Formula & Space group & System & Functional & Remark & Result \\
\hline
K2As2SnS6 & P-3, #147 & lattice parameters set to Tl2As2SnS6 values & PBE & - & average distance from each atom to its closest neighbor 2.489 angstrom; K-site bond length averaged over the 7 nearest neighbours 3.381 angstrom \\
NbTiGeSi3 & C2, #5 & uniaxially strained by +1% along [100], zero transverse strain & PBEsol & - & average distance from each atom to its closest neighbor 2.562 angstrom; shortest center-to-vertex distance in the Si coordination polyhedron 2.546 angstrom; maximum first-shell bond length around silicon 3.281 angstrom \\
Ti2YKO6 & Cm, #8 & lattice parameters set to KLaTi2O6 values & PBE & - & average distance from each atom to its closest neighbor 2.017 angstrom; Y-site bond length averaged over the 12 nearest neighbours 2.710 angstrom \\
TiNbAl6 & C2/m & -3.6% biaxial strain in the (100) plane, other dimensions held & PBEsol & - & average distance from each atom to its closest neighbor 2.598 angstrom; shortest center-to-vertex distance in the Al coordination polyhedron 2.584 angstrom; maximum first-shell bond length around aluminum 2.856 angstrom \\
Ga2Al2GeO8 & C2/m & +1% uniaxial strain along [010], other dimensions held & PBEsol & - & average distance from each atom to its closest neighbor 1.850 angstrom; shortest center-to-vertex distance in the Ge coordination polyhedron 1.848 angstrom; maximum first-shell bond length around germanium 1.954 angstrom \\
TaNbP2 & Imm2 & +3% shear strain between [010] and [100] & PBE & - & average distance from each atom to its closest neighbor 2.512 angstrom; shortest center-to-vertex distance in the Ta coordination polyhedron 2.511 angstrom; maximum first-shell bond length around tantalum 2.579 angstrom \\
ThCr2Si2-type Co2LaP2 & - & lattice parameters set to SrCo2P2 values & PBEsol & - & average distance from each atom to its closest neighbor 2.387 angstrom; La-site bond length averaged over the 22 nearest neighbours 3.425 angstrom \\
2H-GaS & - & uniaxially strained by +1.5% along [1-100], zero transverse strain & PBE+D3(BJ) & - & average distance from each atom to its closest neighbor 2.346 angstrom; shortest center-to-vertex distance in the S coordination polyhedron 2.346 angstrom; maximum first-shell bond length around sulfur 2.354 angstrom \\
Li2SnN2 & P-3m1 & +1.5% uniaxial strain along [0001], other dimensions held & PBEsol & - & average distance from each atom to its closest neighbor 2.097 angstrom; shortest center-to-vertex distance in the N coordination polyhedron 2.058 angstrom; maximum first-shell bond length around nitrogen 2.253 angstrom \\
LaSmSb2Te2 & P4mm, #99 & ε_biax = +1.5% in the (100) plane, all other strains zero & PBEsol & - & average distance from each atom to its closest neighbor 3.164 angstrom; shortest center-to-vertex distance in the La coordination polyhedron 3.214 angstrom; maximum first-shell bond length around lanthanum 3.449 angstrom \\
TaMoTe4 & P-6m2, #187 & ε_biax = +2% in the (0001) plane, all other strains zero & rev-vdW-DF2 & - & average distance from each atom to its closest neighbor 2.784 angstrom; shortest center-to-vertex distance in the Te coordination polyhedron 2.761 angstrom; maximum first-shell bond length around tellurium 2.806 angstrom \\
Cd3Pb & R-3m & - & PBE & doubtful & average distance from each atom to its closest neighbor 3.135 angstrom; cell parameter a 3.420 angstrom; c lattice constant 30.27 angstrom \\
ordered Al0.5In0.5N & Pm, #6 & lattice parameters set to ScInN2 values & PBEsol & - & average distance from each atom to its closest neighbor 2.045 angstrom; Al-site bond length averaged over the 6 nearest neighbours 2.246 angstrom \\
GePb5C5Sn & Cm, #8 & ε_biax = +3% in the (001) plane, all other strains zero & PBEsol & - & average distance from each atom to its closest neighbor 2.319 angstrom; shortest center-to-vertex distance in the Ge coordination polyhedron 2.594 angstrom; maximum first-shell bond length around germanium 2.674 angstrom \\
MnCdTe2 & P-3m1, #164 & uniaxially strained by -3% along [0001], zero transverse strain & LDA & - & average distance from each atom to its closest neighbor 2.805 angstrom; shortest center-to-vertex distance in the Te coordination polyhedron 2.753 angstrom; maximum first-shell bond length around tellurium 2.962 angstrom \\
ordered Ga1.5Al1.5N2Sb & P3m1, #156 & lattice parameters set to In3Al3N4Sb2 values & rev-vdW-DF2 & - & average distance from each atom to its closest neighbor 2.173 angstrom; mean first-shell distance at the Ga site 2.678 angstrom \\